Calculated properties

Crystal; Case; Theory; Remark; Mean effective coordination number of Ba; Mean bond length of Ba [Å]; Mean Bader charge of Ba [e]; Shortest distance from Ba to O vacancy [Å]; Mean change in the bond vectors far from the dopants [Å]
freestanding (-111)-oriented monoclinic HfO2 (P21/c) thin film with a thickness of 6 cation layers; 1 Hf of the second cation layer replaced by Ba, with 1 O vacancy, per 44 Å² cell, no adsorbates; r2SCAN+rVV10; not checked against measurements; 9.5; 2.731; 1.55; 4.03; 0.03